rhodium indium phosphide Rh2InP in Pmmn, (100) surface, 7.1-Å-thick slab by DFT-HSE06 → calculated electronic band gap 0.0 eV